First-principles data

| Compound | Space group | System | Theory | Remark | Result |
|---|---|---|---|---|---|
| bixbyite In2O3 | Ia-3 | Sc on In's site, on the In site with 6 O neighbours at a mean 2.19 Å, net spin 1 μB at charge +1 and 0 μB at charge 0 | HISS | from an extrapolated curve; such barriers missed their lab check, and real ones can be far lower | Marcus barrier for electron capture in charge state +1 0.54 eV |
| α-cristobalite SiO₂(101) slab with 4.9 surface F per nm² plus 2 F in place of each of 1.8 O per nm² | - | removal of one surface atom as SiF4(g), A = 1.63 nm² per surface cell | rev-vdW-DF2//r2SCAN+rVV10 | not checked against measurements; an upper bound | lowest removal energy found among the sites, with any ligands supplied by the surface 2.39 eV |
| wurtzite AlN | P63mc | C on N's site, charge 0, spin 1/2, about Cs symmetry, nucleus: N with 4 Al at 1.89 to 1.92 Å, 3.01 Å from the atom with the most spin, mean of 2 alike | HSE06 | - | ¹⁴N A-tensor eigenvalue of smallest magnitude 2.84 MHz; ¹⁴N HFC principal value Aii (second largest in magnitude) 2.90 MHz; ¹⁴N HFC tensor principal value of greatest magnitude 11.0 MHz; core spin-polarisation contribution to the ¹⁴N Fermi contact term -2.56 MHz |
| two-atom system of uncharged He and In in free space | - | lowest-energy spin-unrestricted solution found | scalar-relativistic LDA | unlike r2SCAN's | number of excess majority-spin electrons at a distance of 0.3 Å 1; number of excess majority-spin electrons at a distance of 0.35 Å 1; number of excess majority-spin electrons at a distance of 0.4 Å 1; number of excess majority-spin electrons at a distance of 0.45 Å 1; number of excess majority-spin electrons at a distance of 0.5 Å 1; number of excess majority-spin electrons at a distance of 0.6 Å 1 |